Computed values

| compound | symmetry | case | functional | remark | result |
|---|---|---|---|---|---|
| bare TiN(100) | - | reaction [C4H7O]* + Ru(chd)(CO)3 → [C4H7O]Ru(chd)(CO)2* + CO (Ru(chd)(CO)3 = tricarbonyl(1,3-cyclohexadiene)ruthenium) at a full inhibitor layer of butanal (bound by butanal → C4H7O* + ½ H2; 5.6 per nm²), 1.78 nm² cell | optB88-vdW//r²SCAN+rVV10 | not checked against measurements; from a constrained structure, not a true saddle; its electronic state is in doubt | activation barrier from the adsorbed state 4.90 eV |
| Ta(NH2)I2* on the N-terminated ε-TaN(10-11) surface | - | - | r²SCAN+rVV10//rev-vdW-DF2 | the same calculation in rev-vdW-DF2 missed its lab check; some starts fell apart, so it may be short-lived | energy of formation from Ta(s), HI(g), NH3(g) and H2(g) -5.77 eV |
| BAs | F-43m, no. 216 | slip by 1/6[11-2] on the (111) plane, glide set, 2% biaxial tensile strain in the slip plane | PBEsol on r²SCAN geometries | not checked against measurements | unstable stacking fault energy γ_usf with relaxation only normal to the slip plane 2189 mJ/m²; generalised stacking fault energy at complete slip, with relaxation restricted to the normal direction 74.3 mJ/m² |
| RP-type layered perovskite Sr2HfO4 | - | monodomain epitaxial (001) film, misfit strain 0%, P42/ncm symmetry, a ≤ b in the ideal RP setting, at 0 K and constant strain | LDA | not checked against measurements | out-of-plane ε_r between E = −1 and +1 MV/cm 14.1; out-of-plane induced polarization at 1 MV/cm 1.16 μC cm⁻²; energy density ∫E dP on charging to 1 MV/cm along the surface normal 0.58 J/cm³ |
| first intermediate in the aqueous cleavage of the Si-O bond of Si(OH)3-OH by HF | - | 3 further explicit waters, etchant at 1 mol/L, associative path; at this point: adduct | ωB97M-V/SMD//B3LYP-D4 | - | Wiberg bond index of the Si–O bond to the leaving group 0.51; IAO atomic charge at the Si centre 1.92 e; IAO atomic charge on the departing O atom -0.84 e; Wiberg bond index (WBI) for the new Si-F bond 0.48 |
| bare Cu2O(111) surface | - | ordered monolayer of the phosphonic acid C12H24F3O3P (R-PO(OH)2 → RPO3H* + H*, R = 12,12,12-trifluorododecyl, H* on a surface anion), 2.15 molecules per square nanometre, with 2 in the computational cell | BEEF-vdW on rev-vdW-DF2 geometries | this kind of calculation missed its lab check; such changes were mostly too negative; a non-stoichiometric surface may be more stable; a proton has passed between the heads, so the equation gives their average form; includes a rearrangement of the surface | change in work function after coating, taken as the vacuum-level step with band bending neglected -0.10 eV |
| amorphous SiO2 with 4.1 OH per nm² | - | reaction O-H* + GeCl4 → O-GeCl3* + HCl, 1.45 nm² cell | r²SCAN+rVV10 | this method missed its lab check on barriers; a higher saddle may lie on the way; one patch of a glass that a learned potential made; the adsorbed and transition states count from slightly different forms of the surface; the slab has a lower form | activation barrier from the adsorbed state 0.99 eV |
| a-Si3N4 with 4.3 NH2/nm² and 4.3 NH/nm² | - | reaction [C6H4N3]* + HfCp(NMe2)3 → NMe2* + [C6H4N3]Hf(C5H5)(NMe2)2 (HfCp(NMe2)3 = (cyclopentadienyl)tris(dimethylamido)hafnium) at a full inhibitor layer of benzotriazole (bound by benzotriazole + NH2* → C6H4N3* + NH3; 3.4 per nm²), less one molecule per cell,, lateral cell area: 1.16 nm² | r²SCAN+rVV10 | one patch of a glass that a learned potential made; the slab has a lower form | transition-state Bader charge of the reacting Si atom 3.05 e; transition-state Bader charge of the reacting Hf atom 2.38 e |
| amorphous InGaZnO4 cooled from the melt at 270 K/ps | - | O atom (bonded to 2 Ga and 2 Zn; 2.66 Å from the defect) at an O vacancy holding one H (charge -1; as H on metal; the missing O was bonded to 1 In and 3 Zn; nearest metals In at 1.6 Å, In at 1.8 Å, Zn at 2.0 Å, Zn at 3.6 Å and In at 3.9 Å) | r2SCAN | such values missed their lab check; a learned potential made the glass; metals trap two of the electrons, and in HSE06 such forms are almost never as stable as charge +1; includes a lasting rearrangement of the glass; the sign means little, as η is near 1 | ¹⁷O quadrupole coupling C_Q (eQV_zz/h) -2.58 MHz; asymmetry parameter η of the electric field gradient tensor 0.96 |
| fluorinated α-Al2O3(0001), with 15.3 F per nm² | - | ligand transfer F* + BCl3 → Cl* + BFCl2, which hands Cl to a top Al atom (originally bonded to 3 O and 3 F; already with 1 Cl in place of as many F), 1.37 nm² cell | r²SCAN+rVV10 | this method missed its lab check on barriers; a surface atom is also pulled from its site | activation energy from the adsorbed state 2.29 eV; energy of the TS referenced to the separated reactants 1.96 eV; E_a,rev (from the adsorbed products) 0.16 eV |
| one Ne atom on free-standing monolayer 1H-WS2 with two S vacancies, one in each face and as close as they can be | - | - | r²SCAN+rVV10 | r2SCAN+rVV10 missed its lab check on the few such cases measured; bonds of the sheet break open; new bonds form within the sheet | saddle-point energy for passage through the sheet, referenced to the gas phase 6.67 eV; activation barrier E_a for the physisorbed species to penetrate the sheet 6.76 eV |
| rutile TiO2 | P42/mnm | interstitial H | r²SCAN with HSE06 band edges + a polaron self-interaction correction | the host's gap is unsure; not checked against measurements | ε(+1/0) − E_v 3.21 eV; donor ionization energy (+1/0) 0.16 eV |